| formula | symmetry | case | method | calculated E<sub>gap</sub> [eV] |
|---|---|---|---|---|
| ordered In<sub>0.4</sub>Al<sub>0.6</sub>P<sub>0.8</sub>As<sub>0.2</sub> | R3m | at the lattice parameters of Ga<sub>2</sub>Al<sub>3</sub>P<sub>4</sub>As | B3LYP | 2.42 |